DFT results

Task: estimate the r²SCAN result for an Au dopant on a Ru site (site 2 of 2) in six-layer hexagonal BaRuO3 (1 of 6 replaced).
Answer: substitution energy 3.47 eV

Q: What does PBEsol give for a Ru dopant on an Au site in A15 Ta3Au (1 of 8 replaced)?
A: The substitution energy is -0.97 eV.

Task: estimate the r²SCAN result for a Hf dopant on a Ta site (next to 4 Ga, 8 Ta and 3 Zr) in ZrTa3Ga2 in Fmm2 (1 of 18 replaced).
Answer: substitution energy -0.48 eV

Task: estimate the PET-OMat-S (machine-learned potential) result for a P dopant on a N site (next to 6 Al) in YSc2Al3N6 in P-3m1 (1 of 24 replaced) (remark: doubtful: the cell isn't fully relaxed).
Answer: substitution energy 2.48 eV

Task: estimate the TM result for a Zn dopant on a Si site in Sc4SiAsS2 in P2/m (1 of 4 replaced) (remark: doubtful: it includes the strain energy of another functional's geometry).
Answer: substitution energy 1.58 eV

Task: estimate the PET-OMAD-S (machine-learned potential) result for Ga substituting for Au in Hf4AuGeN2 in P-6m2 (1 in 4).
Answer: substitution energy 0.08 eV

Q: What does HSE06 give for an Au dopant on a Si site in SiO2 in P6322 (1 of 12 replaced)?
A: The substitution energy is 13.98 eV.

Q: What does r2SCAN+D3(BJ) give for a Si dopant on a B site in GaBNP in Pmc21 (1 of 8 replaced)?
A: The substitution energy is 0.59 eV.

Q: What does optB86b-vdW give for Au substituting for Cu in Li2CuRhO4 in P2/m (1 in 4) (remark: doubtful: it includes the strain energy of another functional's geometry)?
A: The substitution energy is 1.64 eV.

Task: estimate the r²SCAN result for a Pt dopant on a Pd site in TaPdCu4 in F-43m (1 of 4 replaced).
Answer: substitution energy -0.60 eV

Q: What does r²SCAN give for a Sb dopant on a Cr site (8-fold site) in Mo4Cr3 in I4/mmm (1 of 15 replaced) (remark: doubtful)?
A: The substitution energy is 0.92 eV.

Task: estimate the SevenNet-l3i5 (machine-learned potential) result for a Cu dopant on a Co site in CrCoPt2 in P4/mmm (1 of 8 replaced).
Answer: substitution energy 0.13 eV

Q: What does PBEsol give for a Ca dopant on a Mg site (site 3 of 3) in Mg5Y3 in Cmmm (1 of 20 replaced)?
A: The substitution energy is 0.73 eV.

Q: What does PET-OMat-S (machine-learned potential) give for Si substituting for C in gamma-MoC in P-6m2 (1 in 18)?
A: The substitution energy is 2.62 eV.

Task: estimate the r2SCAN+D4 result for Ba substituting for K in K2B2S7 in P-1 (1 in 8) (remark: doubtful: it includes the strain energy of another functional's geometry).
Answer: substitution energy -1.14 eV

Q: What does SevenNet-l3i5+D3(BJ) (machine-learned potential) give for a Sc dopant on an In site (site 2 of 2) in ordered In0.6Ga0.4N in I-4m2 (1 of 15 replaced)?
A: The substitution energy is -3.33 eV.

Task: estimate the PBEsol result for a Ba dopant on a Sr site in Sr2Au4AlSn3 in P-4m2 (1 of 6 replaced).
Answer: substitution energy -0.13 eV

Q: What does PBEsol give for an As dopant on a Ge site in YRu2Ge2 in I4/mmm (1 of 10 replaced)?
A: The substitution energy is -0.45 eV.

Task: estimate the PBEsol result for a Ge dopant on a Zn site (site 2 of 2) in 4H-ZnS (1 of 16 replaced).
Answer: substitution energy 2.30 eV

Task: estimate the r²SCAN result for As substituting for Ge in Ca3PdAl3Ge2 in P31m (1 in 6).
Answer: substitution energy -1.16 eV

Q: What does HSE06 give for a Pt dopant on an Au site (site 2 of 4) in Au4AgCu2Sn5 in P3m1 (1 of 12 replaced)?
A: The substitution energy is -1.12 eV.

Q: What does r²SCAN give for a S dopant on an O site (site 1 of 4) in YIrO4 in P21/c (1 of 32 replaced)?
A: The substitution energy is 3.00 eV.

Task: estimate the GAM result for a Bi dopant on a Cu site in stannite Cu2ZnGeS4 (1 of 10 replaced) (remark: doubtful: it includes the strain energy of another functional's geometry).
Answer: substitution energy 3.18 eV

Q: What does PET-OMat-S (machine-learned potential) give for an In dopant on a Cd site (site 4 of 7) in Cd7SSe2Te4 in Cm (1 of 14 replaced)?
A: The substitution energy is 0.53 eV.